Task: estimate the ωB97M-V/C-PCM//B3LYP-D4 result for Sc–O bond cleavage in Sc(OH)F(H<sub>2</sub>O)-OSc(OH)<sub>2</sub>(H<sub>2</sub>O) (a cluster model of Sc<sub>2</sub>O<sub>3</sub>) by HCl in aqueous solution (with 3 extra waters treated explicitly, 1 mol L⁻¹ preassembled etchant, metal first coordinates the incoming group) (remark: this method missed its lab check; the metal has fewer neighbors than in many solids, so may react far more easily than its film; the metal may hold too few waters; ωB97M-V's barriers on metals are below measured ones; forms with a further bridge, which can be much lower, were left out).
Answer: Δ‡G at 25 °C (greatest increase from the reactants or any preceding local minimum) 67.5 kJ mol⁻¹ and log₁₀(k<sub>TST</sub>/s⁻¹) per bond (25 °C, [preassociated etchant] = 1 M) 1.0

Q: What does LC-ωPBE-D3(BJ)/SMD//B3LYP-D4 give for Hf–O bond cleavage by HF in the hafnium silicate cluster model HfF<sub>3</sub>-OSi(OH)<sub>3</sub> in aqueous solution (3 additional explicit waters, etchant concentration 1 mol/L, via initial coordination of the entering group to the metal) (remark: this method missed its lab check; the metal has fewer neighbors than in many solids, so may react far more easily than its film; the metal may hold too few waters; ωB97M-V's barriers on metals are below measured ones; forms with a further bridge, which can be much lower, were left out)?
A: The Δ‡G at 25 °C (greatest increase from the reactants or any preceding local minimum) is 40.9 kJ mol⁻¹ and the common logarithm of the transition-state theory (TST) rate per bond per second in 1 molar etchant at 25 °C is 5.6.